rev-vdW-DF2 gives a bilayer of GaSe-type Ga2SSe (Se-Ga-Ga-S from the bottom) on H-MoTe2 midway between AbA BccB and AbA CaaC stacking (sites lettered from the bottom, anions in capitals, strained to a common lattice) (remark: not checked against measurements; sensitive to the choice of valence shells) an energy relative to AbA BccB stacking of 19.80 meV per unit cell and an interlayer distance between facing atomic planes of 3.462 Å.
transition-state theory on HSE06-D3(BJ)//r2SCAN+rVV10 predicts that tetraisopropoxohafnium adsorbed on a full inhibitor layer of (dimethylamino)trimethylsilane (bound by SiMe3(NMe2) + H* → SiC3H9* + C2H7N; 2.8 per nm²) on amorphous SiO2 with 4.1 OH per nm² (1.45 nm² cell, gas at 10 Pa) (remark: not checked against measurements; one patch of a glass that a learned potential made; the slab has a lower form; with estimated vibrations) has a log10(θ) at adsorption-desorption equilibrium for the intact molecule, 250 °C, reactions ignored of -8.1.
r2SCAN+rVV10 predicts that the reaction [C4H10O3P]* + Mo(cht)(CO)3 → [C4H10O3P]Mo(cht)(CO)2* + CO (Mo(cht)(CO)3 = tricarbonyl(cycloheptatriene)molybdenum) at a full inhibitor layer of butylphosphonic acid (bound by BuPO3H2 + OH* → PC4H10O3* + H2O; 5.4 per nm²) on a-Al2O3 with a surface OH coverage of 7.2 per nm² (1.11 nm² cell) (remark: not checked against measurements; one patch of a glass that a learned potential made; the reference layer relaxed to a lower form; the slab has a lower form) has an energy of the adsorbed products relative to the separated reactants of 1.91 eV and an overall energy change of reaction from isolated reactants to isolated products of 1.93 eV.
CCSD(T)//ωB97X-D3(BJ) gives cleavage of the B(OH2)–H bond in gas-phase BH(OH2) (remark: not checked against measurements; a structure keeps a stray imaginary mode; the neutral has a lower form) a bond dissociation energy (BDE) at 0 K of 3.58 eV.
r2SCAN on HSE06 geometries gives Sn on Hf's site next to a vacancy of O in monoclinic HfO2 in P21/c (charge -1, spin 1/2, on the O site with 3 Hf at a mean 2.08 Å, about C1 symmetry, nucleus: O with 3 Hf at 2.08 to 2.14 Å, 2.89 Å from the atom with the most spin) (remark: in a test radical the isotropic part was over 25% off the all-electron value) a ¹⁷O A_iso of -19.9 MHz and a ¹⁷O dipolar hyperfine coupling T (A∥ = a_iso + 2T) of -2.58 MHz.
RPBE//r2SCAN+rVV10 gives the reaction N(g) → N(surface) on ruthenium (0001) surface, bare before adsorption, with 15.9 × 10¹⁴ N atoms/cm² adsorbed (0.76 nm² cell) (remark: r2SCAN+rVV10 missed its lab check; a rebuilt layer, which a real surface needn't reach) a mean energy change of the reaction on going from zero to this coverage of -4.66 eV.
r2SCAN molecular dynamics predicts that the recoil ejection of NH from the surface of β-Si3N4(0001) with 6.0 Si-H and 6.0 NH per nm² (kick along the outward normal to the group NH as a whole, which has 2 N-Si bonds to the surface and whose N lies 1.22 Å below the highest atom, 1.50 nm² cell at 0 K, one trajectory after a recoil of 11.21 eV) has a PE gain (t = 4.62 fs) of 2.01 eV, a PE gain (t = 10.03 fs) of 5.00 eV, a PE gain (t = 16.78 fs) of 6.39 eV, a PE gain (t = 24.39 fs) of 7.16 eV, a PE gain (t = 35.98 fs) of 8.30 eV and a PE gain (t = 52.7 fs) of 9.42 eV.
LC-ωPBE-D3(BJ)/SMD//B3LYP-D4 predicts that the acid-hydrolytic rupture of the Si–N linkage of Si(OH)3-NH2 (a molecular model of silicon nitride) by H3O⁺ in aqueous media (6 further explicit waters, etchant at 1 mol/L, associative path) (remark: this method missed its lab check) has a ΔG(separated reactants → reactant complex) at 25 °C of -11.0 kJ mol⁻¹, a relative Gibbs energy of TS1 (Si-O formation, 25 °C, separated reactants taken as zero) of 8.3 kJ mol⁻¹, a Gibbs energy change from the separated reactants to the first intermediate (adduct) at 25 °C of -15.3 kJ mol⁻¹, a free energy of intermediate 2 (an adduct) with respect to the isolated reactants at 25 °C of -9.0 kJ mol⁻¹, a Gibbs free energy of TS3 (Si-N bond cleavage) relative to the separated reactants at 25 °C of 15.3 kJ mol⁻¹ and a ΔGPC relative to isolated reactants (T = 25 °C) of -74.4 kJ mol⁻¹.
r2SCAN+rVV10 predicts that adsorbed H2 on bare amorphous InGaZnO4 (coverage 0.86 per nm², intact) (remark: not checked against measurements; one small patch, and a learned potential made the glass) has an adsorption energy (negative if bound) of -0.23 eV.
RPBE//r2SCAN+rVV10 gives the reaction Ge2H6(g) → GeH3* + GeH3* (dissociative adsorption; the two halves go to facing atoms of two dimer rows) at whichever two nearby dimer atoms give the lowest path (bare Si and bare Si) on clean Si(001)-2x1 with its in-plane lattice constant changed by +3.0% (2.51 nm² cell) (remark: not checked against measurements; the path was followed in a higher electronic state) a ΔE_rxn from the separated reactants to the product of -1.55 eV.
B2GP-PLYP-D3(BJ)//ωB97X-D3(BJ) predicts that the ionizing electron–molecule collision e + Ca(OH) → OH + Ca⁺ + 2e in the gas phase (remark: not checked against measurements) has a 0 K thermochemical threshold energy of 10.01 eV.
CCSD(T)//ωB97X-D3(BJ) predicts that the gas-phase dissociative ionization e⁻ + GaMe2(iPr) → GaMe2 + iPr⁺ + 2 e⁻ (remark: not checked against measurements) has a 0 K thermochemical threshold energy of 10.33 eV.